bare TiN(100) surface, surface Ti atom (bonded to 5 N, and to Cl of the adsorbate; level with the adsorbate-free surface's top heavy atom; one of 3 alike) beside intact adsorbed MoOCl4, adsorbed at a surface density of 0.86 × 10¹⁴ per cm² by r2SCAN+rVV10 (remark: partly dissociated, with a bond stretched by over 18%; may be in another magnetic state) -> length of the shortest titanium–nitrogen bond 2.10 angstrom, longest Ti–N bond length 2.16 angstrom, Ti–Cl bond length to the adsorbate 2.42 angstrom